Computed values

## monoclinic AlTeS$_{3}$ (P2$_{1}$/c, #14)
r²SCAN+rVV10 results
E(VB) − E(VB−1): 0.00 eV

## triclinic C$_{15}$H$_{12}$Br$_{2}$N$_{2}$ (P$\bar{1}$, #2)
r²SCAN+rVV10 results
E(VB) − E(VB−1): 0.03 eV